DFT results

HfPd₄Al₃ intermetallic (space group R3̄m) by PBEsol => density of states within about 0.4 eV of the Fermi level 0.454 states/eV per atom
TiSn₃S₃Se₅ (space group Pm), 2D slab, 1 layer by rVV10 => computed band gap 0.15 eV